Computed values

Al32O47 (C2) was studied in HSE, where its computed band gap equals 4.8 eV.